DFT results

We ran DFT-r2SCAN on LaMg2VN4 (Pmn21, no. 31) and found that its powder d is 9.85 pm/V, its largest d with pump and harmonic polarised alike is 14.2 pm/V and its Miller ratio is 0.083 pm/V.

When Y3CuSiSe7 (P63, no. 173) is calculated with DFT-r2SCAN, the energy of formation is -1.53 eV/atom.